SnF4 in its bulk form (space group I4/mmm), etch reaction SnF4(s) + NMe3(g) → SnF4(NMe3)(g) / RPBE//r²SCAN+rVV10 (remark: only r2SCAN+rVV10 has a lab check's verdict) / ΔE_overall per atom removed -0.60 eV
3C-SiC:B (F-43m, 1.56% of Si sites, [B] = 7.6×10²⁰ cm⁻³), neutral dopants in a periodic supercell, undoped r2SCAN lattice parameters, without SOC / r2SCAN meta-GGA (remark: not checked against measurements) / free holes per dopant 1
fluorinated β-Ga2O3(010) with 11.6 F/nm², reaction Ga(NH2)* + 2 F* → Ga vacancy + GaF2(NH2)(g) at a top Ga atom (originally bonded to 3 F and 2 O), A = 1.37 nm² per surface cell / RPBE//r²SCAN+rVV10 (remark: not checked against measurements; the surface is metastable, as it has a lower form) / E_des(etch product) 2.88 eV
zincite (ZnO), Se incorporated on the O sublattice (Se_O), total magnetic moment 1 μB for q = +1 and 0 μB for q = 0 / DD-r²SCAN (remark: the carrier changes its orbital on the way; such barriers missed their lab check, and real ones can be far lower) / classical barrier to electron trapping by the defect in charge state +1, from configuration-coordinate curves 1.23 eV / Eb (Marcus), electron capture, q = +1 1.70 eV / Marcus hole-capture barrier, q = 0 0.00 eV